Calculated properties

crystal & space group & case & theory & surface energy per unit area [J m-2] \\
\hline
TaVO2(PO4)2 & P4/n & (001) surface & r2SCAN & 0.19 \\